First-principles data

ordered Ba0.5Ca0.5Sn (Cmcm), (130) slab; r2SCAN; WF: 2.53 eV
ZrCo3Si2 (C2/m); r2SCAN+rVV10, from the optical spectrum; intraband plasma frequency: 1.39 eV
InSiS3 (P-31m); optB86b-vdW; V/N: 21.9 Å^3/atom
Nb2NiSi2 (P4/mbm), (211) surface, no spin; r2SCAN; surface energy γ: 1.95 J m-2
ZnAlPSe (R3m); HSE06; calculated minimum direct energy gap: 3.12 eV
chalcopyrite BeSnP2, temperature: 300, mass of: Be, mass: 24.3; Boltzmann equation in r2SCAN, with Be's mass set to 24.3; r2SCAN Boltzmann-transport lattice thermal conductivity κ_lat at 300 K, averaged over x, y and z, with the mass of one element artificially changed: 24.93 W/(m·K); r2SCAN Boltzmann-transport lattice thermal conductivity κ_l along the best-conducting direction at 300 K after mass substitution on one element: 25.39 W/(m·K); minimum over directions of the lattice thermal conductivity κ_l at 300 K from r2SCAN Boltzmann transport with mass substitution on one element: 24.01 W/(m·K); ratio of κ_ph along the most conductive direction to that along the least conductive at 300 K with one element assigned a different mass (Boltzmann transport, r²SCAN meta-GGA): 1.06; isotopically pure average lattice thermal conductivity at 300 K (r2SCAN, BTE, one element's mass changed): 26.71 W/(m·K); average phonon linewidth-to-frequency ratio at 300 K from the r2SCAN Boltzmann transport equation with the mass of one element modified: 0.42 %
AgZnGaSe3 (C222_1), (201) slab; r2SCAN; surface energy γ: 0.40 J m-2
AgCNO (Cmcm); BSE on r2SCAN; carbon K-edge XANES linear dichroic signal: 13.90 Mb; Bethe-Salpeter exciton binding energy E_b of the first C 1s absorption peak: 2.2 eV